DFT results

## *CH₂CH₂I → *CH₂CHI + *H over Ni(111)
RPBE//rev-vdW-DF2 results
remark: the path may rise further; only an estimate, as no saddle converged; a reactant or product has no intact minimum; further bonds break past the saddle
activation barrier from the adsorbed reactant: 0.02 eV

## the reaction CH3C(CH2)NCH* → CH3C(CH)NCH* + H* on Si-terminated CoSi2(111)
RPBE//rev-vdW-DF2 results
activation barrier from the adsorbed reactant: 0.65 eV